DFT results

| crystal | case | theory | remark | result |
|---|---|---|---|---|
| clean Si(100)-p(2×2) (buckled dimers) + 10.2 Cl/nm² | one impact of a neutral 50 eV Ar atom, θin = 0°, aimed 0.1 Å from the topmost atom, here Cl, along a line 0.10 Å from Cl 1.0 Å above the top and 1.68 Å from Si in the top level, surface at 0 K, at peak projectile force | r2SCAN molecular dynamics | one trajectory, not a mean | force acting on the projectile 65.4 eV/Å; separation between the projectile and its nearest Cl neighbour 1.38 angstrom; projectile depth below the topmost host atom (negative if above) -2.14 angstrom; E_kin of the projectile 12.86 eV |
| Mo(110) + 0.5 ML O (3-fold hollow, 2×1) | one impact of a neutral 35 eV Ar atom, 0° incidence, aimed 0.1 Å from the midpoint of the widest opening between the uppermost atoms, line of flight 1.57 Å from a Mo atom lying 0.1 Å beneath the top and 1.60 Å from another Mo atom lying 0.1 Å beneath the top, T_slab = 0 K, at the force maximum on the projectile | r2SCAN molecular dynamics | one trajectory, not a mean | force acting on the projectile 24.6 eV/Å; separation between the projectile and its nearest Mo neighbour 1.77 angstrom; projectile depth below the topmost host atom (negative if above) 0.64 angstrom; E_kin of the projectile 0.49 eV |